Task: estimate the LDA result for rhombohedral manganese telluride (MnTe) (space group R-3m).
Answer: net magnetic moment μ 0.00 μB per atom

Q: What does GAM give for trigonal RuNi$_3$Cu$_2$ (space group P3m1)?
A: The net magnetic moment μ is 0.37 μB per atom.

Q: What does GGA-PBEsol give for tetragonal CrPd$_6$Zn (space group P4/mmm) (↑↑ spin arrangement)?
A: The net magnetic moment μ is 0.25 μB per atom.

Task: estimate the optB88-vdW result for trigonal TlNiScF$_6$ (space group P312).
Answer: net magnetic moment μ 0.22 μB per atom

Q: What does AM05 give for FeCo9Pt2 (space group P3m1) (+3% biaxial strain in the (11-20) plane)?
A: The net magnetic moment μ is 1.55 μB per atom.

Task: estimate the r²SCAN result for trigonal Ta$_2$MnS$_2$Se$_4$ (space group P3m1).
Answer: net magnetic moment μ 0.50 μB per atom

Q: What does GGA-PBEsol give for Sc4TiCd5 (space group P4/mmm) (+1% biaxial strain in the (110) plane)?
A: The net magnetic moment μ is 0.07 μB per atom.

Q: What does TM give for monoclinic BaTi$_2$AlO$_6$ (space group Cm) (+2% [001] uniaxial strain)?
A: The net magnetic moment μ is 0.10 μB per atom.